{"formula": "orthorhombic tungsten sulfide (WS2)", "sg": "Pnma", "xc": "PBE", "remark": "doubtful: it includes the strain energy of another functional's geometry", "energy difference ΔE with respect to the P42/mnm phase [meV/atom]": 121.8}
{"formula": "wurtzite ZnO", "xc": "PET-OMAD-S (machine-learned potential)", "energy difference ΔE with respect to the P42/mnm phase [meV/atom]": -31.57}
{"formula": "BeO", "sg": "F-43m", "xc": "PBE", "energy difference ΔE with respect to the P42/mnm phase [meV/atom]": -4.55}